Computed values

K3Mg2Cl6F (space group I4/mmm) | r2SCAN + spin-orbit coupling | valence-band spin splitting: 0.00 meV | linear spin-splitting coefficient for holes: 0.00 eV Å | CB spin splitting: 0.00 meV | conduction-band spin-splitting coefficient α: 0.00 eV Å